Simulation summary

| Crystal | Symmetry | System | Functional | Remark | Result |
|---|---|---|---|---|---|
| otherwise H-covered Si(001)-2×1 | - | reaction F* + H* → HF(g) (recombinative desorption) at the two atoms of one dimer (Si-F and Si-H), 2.36 nm² cell | r2SCAN+rVV10 | this method missed its lab check on barriers; the saddle may be that of another motion | activation energy 2.95 eV; reverse barrier from the adsorbed products 0.01 eV; maximum rise in energy from any state to a later one on the full reaction and desorption profile 3.26 eV |
| In-Ga-Zn oxide (amorphous, 1:1:4 metal atomic ratio) | - | O atom (bonded to 1 Ga and 3 Zn; 3.03 Å from the defect) at interstitial H (charge +1; as a hydroxyl; nearest metals Zn at 2.4 Å, Ga at 2.5 Å, Zn at 2.7 Å, Zn at 2.7 Å and Zn at 2.7 Å) | HSE06 on r2SCAN geometries | such values missed their lab check; a learned potential made the glass; includes a lasting rearrangement of the glass | ¹⁷O quadrupolar coupling constant C_Q -2.55 MHz |
| aqueous [In(SO4)(H2O)5]⁺ | - | octahedral, singlet, ligand bound by 1 sulfuryl O; ligand, in any protonation state: sulfate | B3LYP-D4/C-PCM with no outer waters | - | O–H distance for the bond involving the most positive hydrogen atom 0.974 Å; ZPVE 372.9 kJ mol⁻¹; co-ordination number of the indium centre 6 |
| gaseous Sc(OH)2 | - | name: dihydroxoscandium | ωB97M-V//ωB97X-D3(BJ) | - | energy change of the cation on relaxation from the neutral geometry -0.14 eV; ΔE_relax (anion, neutral geometry → anion geometry) -0.02 eV |
| CH2CCHCH* → CH2CCHC* + H* on Rh(111) | - | - | harmonic transition-state theory on optB88-vdW//rev-vdW-DF2 | the same calculation in rev-vdW-DF2 missed its lab check on barriers | log10(kf/s⁻¹) at 200 °C 7.9; log10(kf/s⁻¹) at 300 °C 8.8; log10(kf/s⁻¹) at 400 °C 9.4; 300 °C reverse rate constant per site at unit coverages, log10(k/s⁻¹) 8.4 |
| gas-phase dissociative electron attachment e⁻ + GeF4(PMe3) → GeF3(PMe3) + F⁻ | - | - | r2SCAN-D4//ωB97X-D3(BJ) | not checked against measurements | reaction threshold energy from thermochemistry at 0 K 1.84 eV |
| 4H-carborundum | - | V_C–Cl_C, hh configuration (hexagonal C site + hexagonal C site), total magnetic moment 1 μB for q = +2 and 0 μB for q = +1, metastable configuration for q = +2 | r2SCAN | such barriers missed their lab check, and real ones can be far lower | classical thermal barrier for electron capture from the 1D configuration-coordinate model, starting charge state +2 1.15 eV; Marcus activation energy for electron capture by the defect in charge state +2 0.74 eV; classical hole-capture energy barrier from the crossing of the configuration-coordinate curves, initial charge +1 0.21 eV; ΔEb for h⁺ capture (Marcus), initial charge state +1 0.11 eV |
| the reaction N2* → 2 N* on Si-terminated C54-TiSi2(111) | - | - | optB88-vdW//rev-vdW-DF2 | the same calculation in rev-vdW-DF2 missed its lab check | energy barrier for the surface reaction from the adsorbed initial state 0.76 eV; transition-state energy relative to the gas-phase reactant 0.40 eV |
| bixbyite In2O3 | Ia-3 | Ge on In's site next to N on O's site, charge +3, spin 1/2, on the In site with 6 O at a mean 2.19 Å, about C1 symmetry, nucleus: Ge with 4 O at 1.84 to 1.93 Å and 1 N at 1.87 Å, part of the defect, 1.87 Å from the atom with the most spin | r2SCAN on HSE06 geometries | the isotropic part lacks core polarization | isotropic hyperfine coupling A_iso of the ⁷³Ge nucleus 21.0 MHz; b(⁷³Ge) (hyperfine tensor with A∥ = a + 2b) 0.57 MHz |
| cubic boron monoarsenide | - | V_B, lowest-energy configuration for each charge state | DD-r2SCAN | the spin is unsure; not checked against measurements | P_min (q = -1, EF at VBM), lowest principal value of the elastic dipole tensor Pij (P > 0 for expansion) -4.6 eV; intermediate principal value of the force dipole tensor (elastic dipole, positive for dilation of the crystal) in the -1 charge state, EF at the valence band top -4.6 eV; largest principal value of the elastic dipole tensor in charge state -1 with the Fermi level at the VBM (positive for lattice expansion) 5.1 eV |
| the aqueous cleavage of the In-N bond of In(OH)2(H2O)-NHIn(OH)2(H2O) (a cluster model of InN) by HF2⁻ | - | 3 further explicit waters, etchant at 1 mol/L, a path on which the metal first binds the new group | PBE0-D3(BJ)/SMD//B3LYP-D4 | this method missed its lab check; the metal has fewer neighbors than in many solids, so may react far more easily than its film; the metal may hold too few waters; ωB97M-V's barriers on metals are below measured ones; forms with a further bridge, which can be much lower, were left out | Gibbs free energy barrier at 25 °C (largest rise from the reactants or any preceding minimum) 70.6 kJ mol⁻¹; log10 of the reaction rate per bond in 1/s from the Eyring equation at 25 °C with 1 M etchant 0.4 |
| O2CH⁻ + Ir(O2CH) fragmentation channel in DEA to gaseous Ir(O2CH)2 | - | - | CCSD(T)//ωB97X-D3(BJ) | not checked against measurements; a ground state's spin is unsure | reaction threshold energy from thermochemistry at 0 K 1.65 eV |
| clean (110) surface of molybdenum | - | surface Mo atom (bonded to H and 10 Mo, and to C and Al of the adsorbate; 0.1 Å above the adsorbate-free surface's top heavy atom) beside the adsorbed product of the step AlMe2* → AlMe* + Me* (earlier: AlMe3 monomer dissociates at its bond to Me), surface concentration Γ = 0.89 nm⁻² | r2SCAN on r2SCAN+rVV10 geometries | the product may have lower forms | Bader effective charge of molybdenum in the ground state -0.08 e; net Bader charge of the core-ionized molybdenum atom, core-hole charge included -0.52 e |
| Si2N2O | Cmc21 | vacancy of N next to a vacancy of Si, charge 0, spin 1/2, about C1 symmetry, nucleus: Si with 1 O at 1.63 Å and 3 N at 1.72 to 1.73 Å, 3.71 Å from the atom with the most spin | HSE06 | - | Voronoi spin population of the atom 0.001 electrons |
| substitutional fluorine impurity (F_O) in amorphous InGaZnO4 prepared by melt quenching at 3 K/ps | - | where the host O had one 1.99 Å bond to Zn and two bonds to In of 2.03 and 2.05 Å | DD-PBE0 | a learned potential made the glass; not checked against measurements; one site in one model; the ion has left its site, so it's more like an interstitial near a neutral vacancy | charge-state transition level (+1/-1) under the CBM -0.23 eV |
| SiOCH model surface of methylated a-SiO2 (2.8 Si-CH3/nm², 1.4 OH/nm²) | - | reaction [CHO2]* + Ru(EtCp)2 → EtCp* + [CHO2]Ru(EtCp) (Ru(EtCp)2 = bis(ethylcyclopentadienyl)ruthenium) at a full inhibitor layer of HCOOH (bound by HCOOH + OH* → CHO2* + H2O; 1.4 per nm²), 1.45 nm² surface unit cell | HSE06-D3(BJ)//r2SCAN+rVV10 | not checked against measurements; one patch of a glass that a learned potential made; the slab may have a lower form | adsorbed-product state energy with respect to the isolated reactants 1.87 eV; energy of the separated products relative to the separated reactants 2.67 eV |